## ScMn5 (F-43m)
WC results
remark: not the ground state
total magnetic moment per atom: 2.81 μ_B/atom

## CoFeNb10 (I4/mmm, #139)
BLYP results
total magnetic moment per atom: 0.08 μ_B/atom

## ZnRuBa2O6 (Fm-3m, #225), -2% uniaxial strain parallel to [111]
r2SCAN results
remark: not the ground state
total magnetic moment per atom: 0.20 μ_B/atom

## Sr2MnWO6 (I4/m)
HSE06 results
remark: not the ground state
total magnetic moment per atom: 0.50 μ_B/atom

## Ba2NiN2 (Fmmm)
r²SCAN+rVV10 results
total magnetic moment per atom: 0.00 μ_B/atom

## Ir3Cr (Pm-3m, #221)
r2SCAN results
total magnetic moment per atom: 0.32 μ_B/atom

## TbSCl (P4/nmm, #129)
HSE06 results
total magnetic moment per atom: 2.00 μ_B/atom

## CoB (P63/mmc, #194), using the IrB cell parameters
optB88-vdW results
total magnetic moment per atom: 0.00 μ_B/atom